First-principles data

HSE gives an O dangling bond (backed by one Si) near the interface of SiO2 on the polar faces of 4H-SiC (3.3 Å into the amorphous SiO2 from interface 1, the Si face, (0001), of 4H-SiC against SiO2, total charge +1, reaction: O-H + H in a bond of the channel → bare O + H2) (remark: one path at one site in one model; the bonds that change differ from those named; an end point may not be fully relaxed; the path dips below its start; not checked against measurements) an energy of the initial state relative to the neutral dangling bond alone, H2 in the gas and a hole at the valence edge of 4H-SiC of -3.31 eV.
PBE0-D3(BJ)//ωB97X-D3(BJ) gives the gas-phase dissociative electron attachment e⁻ + AsH(NEtMe)2 → As(NEtMe)2 + H⁻ (remark: not checked against measurements) a thermochemical threshold energy at 0 K of 2.18 eV.
r2SCAN on HSE06 geometries gives Ca on Al's site next to Ge on Al's site in α-Al2O3 in R-3c (charge +1, spin 1/2, about C1 symmetry, nucleus: O with 4 Al at 1.87 to 2.18 Å and 1 O at 2.12 Å, with the most spin) (remark: in a test radical the isotropic part was over 25% off the all-electron value) an isotropic ¹⁷O hyperfine coupling a of -78.7 MHz and an axial ¹⁷O hyperfine coupling b (A∥ = a + 2b) of -74.0 MHz.
r2SCAN+rVV10 predicts that the RuO$_{2}$/o-Hf$_{0.5}$Zr$_{0.5}$O$_{2}$/RuO$_{2}$ stack in short circuit ((001)-oriented Pca2_1 film, O-terminated (100) electrodes) (8 cation planes thick, ordered alloy, rutile RuO2 strained to fit the film, abrupt single-domain model, polarization counted from cubic fluorite, with 1/2 H added for each outermost cation at its top interface, polarized away from the top interface, planes counted from the interface that the polarization points away from) (remark: not checked against measurements) has a density of states at the Fermi level in cation plane 7 of 0.0025 per eV per cation and a density of states at the Fermi level in cation plane 8 of 0.049 per eV per cation.
HSE gives the (Ba$_{\mathrm{Hf}}$–H$_{\mathrm{i}}$) defect complex in monoclinic HfO$_{2}$ in P2$_{1}$/c, monoclinic (ground-state structure at each charge state q) (remark: it may have changed its form; not checked against measurements) a transition level above the valence band top at -2% biaxial strain in the (001) plane (-1/-3) of 4.225 eV and a transition level above the valence band top at -1% strain under uniaxial stress along [100] (-1/-3) of 4.376 eV.
rev-vdW-DF2 gives Ir(C$_{2}$H$_{4}$)$_{2}$* → Ir(C$_{2}$H$_{4}$)* + C$_{2}$H$_{4}$* on Ir(100) (remark: this method missed its lab check; a bond is so stretched that an adsorbate may be little more than its pieces) an activation barrier from the adsorbed reactant of 0.19 eV.
r2SCAN on HSE06 geometries gives the (Be$_{\mathrm{B}}$–Si$_{\mathrm{B}}$) defect complex in h-BN (at the measured lattice, charge -1, spin 1/2, about C1 symmetry, nucleus: B with 3 N at 1.40 to 1.47 Å, 2.54 Å from the atom with the most spin) (remark: this charge is never the stable one; in a test radical the isotropic part was over 25% off the all-electron value) an isotropic ¹¹B hyperfine coupling a of -0.76 MHz and an axial ¹¹B hyperfine coupling b (A∥ = a + 2b) of 1.23 MHz.
GGA-PBEsol predicts that the band of the bend of OH bonded to B (mixed with the B-O stretch of OH bonded to B; the 2nd highest in wavenumber of 3 such; one mode per cell) at the reacting site before the step B-O-H* + Hf(NMe2)4 → B-O-Hf(NMe2)3* + HNMe2 (earlier: BCl3 binds at O-H and loses Cl as HCl, then H2O replaces the grafted group's Cl with OH, releasing HCl (twice)) on α-cristobalite SiO$_{2}$(101) slab bearing 4.9 single silanols (≡Si-OH) per square nanometer of surface (1.6 nm² per periodic cell) (remark: not checked against measurements; rough, from few k-points) has an infrared intensity (per cell, summed over both in-plane directions) of 21 km/mol.
RPBE//r2SCAN+rVV10 predicts that the reaction N-H* + N-AlMe(OiPr)* → (N)2Al(OiPr)* + CH4 (later ligand exchange; following N-H* + AlMe2(OiPr) → N-AlMe(OiPr)* + CH4; the grafted Al is bonded to one N and two NH2 of the surface) on β-Si3N4(0001) with 6.0 NH2 and 6.0 NH per nm² (1.50 nm² cell) (remark: not checked against measurements) has a reaction energy (to the separated products, at the best site found) of -1.36 eV.
r²SCAN gives interstitial Cu at the Sb core of the 30° Shockley partial in AlSb in F$\bar{4}$3m, cubic (Burgers vector 1/6⟨112⟩, line along ⟨110⟩, glide plane (111), core structure: glide set, with its core atoms paired along the line, one defect per 17.5 Å of line) a distance from Cu to its nearest atom (in the bulk, charge +1) of 2.62 Å and a Löwdin charge of Cu (in the bulk, charge +1) of 0.74 e.
r²SCAN gives a near-interface V_O–H defect in the o-Hf$_{0.5}$Zr$_{0.5}$O$_{2}$(100)/a-SiO$_{2}$ stack (in o-Hf$_{0.5}$Zr$_{0.5}$O$_{2}$, 5.9 Å away from interface 1) (remark: one site in one model; shallow levels aren't counted; the passivant doesn't stay bonded at the defect; a nearby site is lower; a lower state of another sort isn't counted; its depth differs with its charge) a stable charge with the Fermi level at the VBM of orthorhombic Hf0.5Zr0.5O2 of 3 e and a stable charge with the Fermi level at the CBM of orthorhombic Hf0.5Zr0.5O2 of -1 e.
rev-vdW-DF2 gives an ordered monolayer of the amine C8H19N (R-NH2 → RNH2*, R = octyl) on clean Ti(0001) (molecules packed at 5.39 per nm², 2 to a cell) (remark: not checked against measurements; r2SCAN+rVV10's magnetism here may be an artefact; without spin, though the layer may be magnetic) a reaction energy per molecule (from the uncoated surface and the gas, negative if favourable) of -1.53 eV and a reaction energy per area (from the uncoated surface and the gas, negative if favourable) of -8.2 eV/nm².
r²SCAN gives an O atom (bonded to 1 In, 1 Ga and 2 Zn; 3.70 Å from the defect) at interstitial H (charge -1; as a hydroxyl; nearest metals Ga at 2.5 Å, In at 2.6 Å, Zn at 2.6 Å, Zn at 3.0 Å and In at 3.1 Å) in amorphous In-Ga-Zn-O (In:Ga:Zn = 3:2:1) (remark: not checked against measurements; a learned potential made the glass; it may ionize in a larger cell; metals trap two of the electrons, and in HSE06 such forms are almost never as stable as charge +1; includes a lasting rearrangement of the glass; without the cell's charged background, about 0.2 eV higher per unit of positive charge; with the core hole its sign may differ) an initial-state O 1s binding-energy shift (relative to its element's mean in the defect-free film) of 0.74 eV and an initial-state O 1s binding-energy shift (relative to the same atom without the defect) of 0.23 eV.
HSE06 + one-dimensional multiphonon theory gives the (C$_{\mathrm{Si}}$–Cl$_{\mathrm{i}}$) defect complex in Si (μ$_{tot}$(q = 0) = 1 μB, μ$_{tot}$(q = -1) = 0 μB, q = 0 in a metastable atomic configuration) (remark: it has rearranged away from the named sites; such values missed their lab check badly, and real capture can be far faster) a direct multiphonon capture cross-section at 300 K (electron capture at charge 0) of 9.1e-16 cm², a direct multiphonon capture cross-section at 150 K (electron capture at charge 0) of 9.6e-16 cm², a direct multiphonon capture cross-section at 450 K (electron capture at charge 0) of 7.6e-16 cm², a direct multiphonon capture coefficient at 300 K (electron capture at charge 0) of 1.9e-08 cm³/s and an activation energy of the capture cross-section near 300 K (electron capture at charge 0) of -0.01 eV.
BEEF-vdW on rescaled rev-vdW-DF2 geometries predicts that N* on Co/Si-terminated CoSi(100) (1.3 N/nm², most stable site) (remark: the same calculation in rev-vdW-DF2 missed its lab check on pure metals; the clean slab may be magnetic) has an adsorption energy (N taken from gaseous NH3 minus 3/2 H2, negative if exothermic) of 0.89 eV.
PBEsol on HSE06 geometries predicts that a Ni$_{\mathrm{Y}}$ center in bixbyite Y$_{2}$O$_{3}$ (charge 0, spin 1/2, on the Y site with 6 O at a mean 2.28 Å, about Ci symmetry, nucleus: Y with 6 O at 2.23 to 2.34 Å, 3.96 Å from the atom with the most spin, mean of 2 alike) has a net spin on the atom (in its Voronoi cell) of 0.000 electrons.
GGA-PBEsol gives randomly placed Zr atoms on Al sites in RuAl in Pm$\bar{3}$m, cubic (24% of Al sites, equivalent to 11.8 per 100 total lattice sites) a typical distance from Zr to the nearest Zr of 3.16 Å, a typical distance from Zr to the nearest Al of 2.99 Å, a typical distance from Zr to the nearest Ru of 2.64 Å, a typical distance from Al to the nearest Al of 2.99 Å, a typical distance from Al to the nearest Ru of 2.58 Å and a typical distance from Ru to the nearest Ru of 2.93 Å.
ωB97M-V//ωB97X-D3(BJ) gives the gas-phase protonolysis SiH$_{2}$(CH$_{3}$)(N(CH$_{3}$)$_{2}$) + H$_{2}$ → SiH$_{3}$N(CH$_{3}$)$_{2}$ + CH$_{4}$ (remark: this method missed its lab check on activation energies) an activation enthalpy at 298 K (from separated reactants, singlet path) of 272.6 kJ/mol.
r²SCAN gives an In atom (bonded to 6 O; 3.74 Å from the defect) at an O vacancy holding one H (charge +1; as H on metal; the missing O was bonded to 2 Ga and 1 Zn; nearest metals Ga at 1.7 Å, Zn at 2.1 Å, Ga at 2.8 Å, Zn at 2.9 Å and In at 3.4 Å) in amorphous In-Ga-Zn-O (In:Ga:Zn = 2:1:2) (remark: such values missed their lab check, which had only other elements; a learned potential made the glass; includes a lasting rearrangement of the glass) a quadrupole coupling C_Q of ¹¹⁵In of -134 MHz and a field-gradient asymmetry η of 0.01.
RPBE//rev-vdW-DF2 predicts that splitting of chemisorbed SiH$_{3}$I into adsorbed SiH$_{2}$I and a hydrogen adatom on Si-terminated Mo$_{5}$Si$_{3}$(110) (remark: not checked against measurements) has a reaction energy (each species adsorbed separately) of -0.76 eV.
rev-vdW-DF2//r2SCAN+rVV10 gives the reaction Sc* + 3 F* + 3 C2H6(g) → Sc vacancy + Sc(C2H5)3(g) + 3 HF(g) at a top Sc atom (originally bonded to 5 F) on 5-fold site on the ScF$_{3}$(100) surface (1.62 nm² slab cell) (remark: r2SCAN+rVV10 missed its lab check on which materials etch; includes a rearrangement of the surface; the vacancy's form may be peculiar to r2SCAN+rVV10) an overall reaction energy per atom removed of 12.91 eV.
optB88-vdW//rev-vdW-DF2 gives SiF$_{3}$CH$_{3}$(ads) → CH$_{3}$(ads) + SiF$_{3}$(ads) on mixed-terminated (Co/Si) CoSi$_{2}$(110) (remark: the same calculation in rev-vdW-DF2 missed its lab check; DFT didn't follow the whole path) an activation barrier from the adsorbed reactant of 1.06 eV and an energy of the transition state relative to the gas-phase reactant of 0.68 eV.
r2SCAN molecular dynamics gives the recoil ejection of O from the surface of rearranged form of fluorinated β-Ga2O3(010), with terminal F and bridging F (kick 25° from the outward normal at a random open azimuth to the O atom, which has 3 O-Ga bonds to the surface and lies 1.75 Å below the highest atom, 1.37 nm² cell at 0 K) (remark: not checked against measurements) a threshold recoil energy of 9.77 eV and a ratio of the threshold recoil energy to the frozen-atom removal energy of 1.22.
optB88-vdW//rev-vdW-DF2 gives TaNBr$_{4}$* decomposition to TaBr$_{4}$* + N* on the N termination of ε-TaN(10$\bar{1}$1) (remark: this method puts whole depositions too far uphill) a reaction energy (each species adsorbed separately) of 0.32 eV.